{"formula": "tetragonal Cu2BaO4", "sg": "I41/a, no. 88", "xc": "PBEsol", "remark": "doubtful", "m_h* (harmonic average over directions) [m0]": 3.637}
{"formula": "rhombohedral C3I3N3", "sg": "R-3c, no. 167", "xc": "HSE06+D3", "remark": "doubtful", "m_h* (harmonic average over directions) [m0]": 4.538}
{"formula": "Mg8SeTe7", "sg": "Fmm2", "case": "-1.5% biaxial strain in the (100) plane", "xc": "r2SCAN+D3(BJ)", "m_h* (harmonic average over directions) [m0]": 0.507}
{"formula": "Li2CdTe2", "sg": "P21/m", "case": "at 1 GPa", "xc": "PBEsol", "m_h* (harmonic average over directions) [m0]": 0.332}
{"formula": "trigonal ZrP2O6F2", "sg": "P-3m1, no. 164", "xc": "LDA", "remark": "doubtful", "m_h* (harmonic average over directions) [m0]": 2.130}
{"formula": "monoclinic Pt2TiS2Se4", "sg": "Cm, no. 8", "xc": "r2SCAN+D3(BJ)", "m_h* (harmonic average over directions) [m0]": 0.614}
{"formula": "orthorhombic boron nitride (BN)", "sg": "Fmm2, no. 42", "case": "+4.5% shear, axes [100] and [010]", "xc": "TASK", "m_h* (harmonic average over directions) [m0]": 0.899}
{"formula": "monoclinic Sr4Ba2N3H3", "sg": "C2/m, no. 12", "case": "biaxially strained by +1.5% in the (010) plane, cell otherwise fixed", "xc": "HSE03", "remark": "doubtful", "m_h* (harmonic average over directions) [m0]": 1.882}
{"formula": "beta-yttrium disilicate", "sg": "C2/m, no. 12", "case": "pressurized to 3 GPa", "xc": "vdW-DF-cx", "remark": "doubtful", "m_h* (harmonic average over directions) [m0]": 2.207}
{"formula": "monoclinic PtNa2O3", "sg": "C2/m, no. 12", "xc": "PBEsol", "remark": "doubtful", "m_h* (harmonic average over directions) [m0]": 1.768}
{"formula": "tetragonal GaCa2AgTe4", "sg": "I-42m, no. 121", "xc": "PBEsol", "m_h* (harmonic average over directions) [m0]": 1.540}
{"formula": "C4H10N4S2", "sg": "P-1", "case": "at 4 GPa", "xc": "r2SCAN+D3(BJ)-ATM", "remark": "doubtful", "m_h* (harmonic average over directions) [m0]": 1.947}